Calculated properties

We ran r²SCAN on tantalum-doped R3m InGaZnO4 with a dopant concentration of 1.4×10²¹ cm⁻³ (11.1% of the zinc sites) (Ga and Zn on distinct layers, neutral supercell dopants, host r2SCAN lattice constants, m site symmetry) (remark: not checked against measurements; the cell's shape limits the site symmetry; another form is close in energy, and other methods may prefer it) and found that its average Ta nearest-neighbor distance is 2.012 angstrom, its shortest Ta nearest-neighbor distance is 1.892 angstrom, its longest Ta nearest-neighbor bond length is 2.223 angstrom, its displacement of the Ta atom from its ideal lattice site is 0.14 angstrom and its average distance from the original host atom to its nearest neighbors before substitution is 1.987 angstrom.